DFT results

[PBEsol ΔSCF on r²SCAN+rVV10 geometries] SiO₂(0001) (α-quartz, 9.7 geminal silanols/nm²), Cl atom (in Cl3Hf; bonded to Hf; one of 3 alike) of the adsorbed product of the step O-H* + HfCl4 → O-HfCl3* + HCl, coverage 0.70 per nm² (remark: not checked against measurements; the product may have lower forms): Cl 2p3/2 core-level shift (CLS) from the line of Cl bound to Hf in gas-phase HfCl₄ = -1.33 eV